DFT results

According to r²SCAN+rVV10, BiCl6NaSn [P-31c] has an EFG tensor eigenvalue V_zz for Na of 0.04 ×10²¹ V/m², an EFG asymmetry parameter η at the Na site of 0.00, a size of the Na NMR quadrupolar coupling C_Q of 0.102 MHz, a frequency of the uppermost Na NQR line of 0.051 MHz, an EFG tensor eigenvalue V_zz for Bi of 3.66 ×10²¹ V/m² and an EFG asymmetry parameter η at the Bi site of 0.00. According to DFT (r2SCAN), CoNi5Ti6 [C2/m] has a calculated E_gap of 0.00 eV. According to r²SCAN+U, Co3Mn3Ti2O16 [Cm] has an average QTAIM atomic volume of Co of 6.7 Å³, an average QTAIM atomic volume of Mn of 6.6 Å³, an average QTAIM atomic volume of Ti of 7.0 Å³ and an average QTAIM atomic volume of O of 11.9 Å³. At the DFT (r2SCAN) level, Ca3S4Y [Pmmm] shows a resistivity–mean free path product along the worst axis of 34.3 ×10⁻¹⁶ Ω m².